Calculated properties

- Hf3ZrN2Te2 (P3m1): RPA@r²SCAN formation energy -1.1 eV per atom
- Te₂Se (P6₃mc), relaxed from P63mc: LDA formation energy 0.0 eV per atom
- Ni₂CoHf₃Si₃ (P3m1): HSE06 (remark: doubtful: it includes the strain energy of another functional's geometry) formation energy -0.4 eV per atom
- Cd₂LuYP₂O₂ (P2/m): MACE-MPA-0+D3(BJ) (machine-learned potential) formation energy -1.8 eV per atom
- Mg2CuInS4 (I-42m): SCAN (remark: doubtful: it includes the strain energy of another functional's geometry) formation energy -1.2 eV per atom
- AlLuZnSe₄ (I4̄): BEEF-vdW formation energy -1.1 eV per atom
- Ta5WMn4 (P4/mmm): optB88-vdW (remark: doubtful: it includes the strain energy of another functional's geometry) formation energy -0.2 eV per atom
- Fe₄TmBaO₇ (P1): PBE+U formation energy -2.3 eV per atom
- SnAl₂ZnO₆ (R3): LDA (remark: doubtful: it includes the strain energy of another functional's geometry) formation energy -2.6 eV per atom
- Sn₂V (Fddd): HSE06 formation energy -0.1 eV per atom
- TaIrGe (P-43m): r²SCAN+SOC formation energy -0.4 eV per atom
- Sn₂AuCuCa (P2/c): r2SCAN formation energy -0.4 eV per atom
- InZnBa (C2/m): MS-PBEl (remark: doubtful: it includes the strain energy of another functional's geometry) formation energy -0.4 eV per atom
- SnGe2Se3 (P21/m): LDA (remark: doubtful: it includes the strain energy of another functional's geometry) formation energy -0.3 eV per atom
- PdNiPt₁₀ (P2/m): PET-OMat-S (machine-learned potential) formation energy 0.0 eV per atom
- CaZrN2 (I-42d): PET-MAD-S 1.6 (machine-learned potential) formation energy -1.6 eV per atom
- As₄Se₂S₃ (C2/c): LDA (remark: doubtful: it includes the strain energy of another functional's geometry) formation energy 0.0 eV per atom
- Ru₅Mo₂Nb₃ (P4/mmm): MACE-MPA-0 (machine-learned potential) formation energy -0.1 eV per atom
- HfW2Sn (P21/m): TM formation energy -0.1 eV per atom
- GaAl₃NPAs₂ (Cm): PET-OMAD-S+D3(BJ) (machine-learned potential) formation energy -0.5 eV per atom
- Sn₃Pd₂ (P3̄m1): MACE-MPA-0 (machine-learned potential) formation energy -0.4 eV per atom
- AuCs₄H₃ (Fmmm), ordered variant in Fmmm: PBEsol+D3 (remark: doubtful: it includes the strain energy of another functional's geometry) formation energy -0.2 eV per atom
- VNbWRu3 (P4mm): PBEsol formation energy -0.1 eV per atom
- InCr₂MoB₄ (Pmmm): r2SCAN formation energy -0.2 eV per atom